Calculated properties

compound  system  theory  remark  result
the reaction Ti(N(CH3)2)4* → Ti(CH3NCH2)(N(CH3)2)3* + H* on Si-terminated C54-TiSi2(111) precovered with 7.7 CH3 per nm²  1.82 nm² cell  rev-vdW-DF2  this method missed its lab check on clean surfaces' barriers; the surface itself rearranges  activation barrier relative to the adsorbed reactant 1.72 eV; energy of the activated complex relative to the reactant in the gas phase 1.16 eV
Co(CH2CHCH)(CO)3–H bond-breaking step Co(CH2CHCH2)(CO)3* → Co(CH2CHCH)(CO)3* + H* on Si-terminated CoSi2(111) with 5.4 CH3 nm⁻² preadsorbed  surface cell area 1.49 nm²  rev-vdW-DF2  this method missed its lab check on clean surfaces' barriers; the surface itself rearranges  activation barrier relative to the adsorbed reactant 1.38 eV